Simulation summary

According to PET-OMat-S (machine-learned potential), CoFe4 [C2/m] has a volume of 11 Å3/atom.
At the PBE+D3 level, a freestanding sheet of gamma-GaSe [R3m] (3 layers) shows a hole effective mass (harmonic mean over directions) of 2.948 mₑ.